Simulation summary

O dangling bond (backed by one Hf) with F in place of the O near the interface of amorphous HfO2 on monolayer WS2, 2.0 Å into the a-HfO2 from interface 1 | r2SCAN+rVV10 (remark: one site in one model; not checked against measurements) | passivation reaction energy (negative if exothermic) exchanging atoms with F2 molecules and O2 molecules (Fermi level at mid-gap of monolayer WS2) -2.87 eV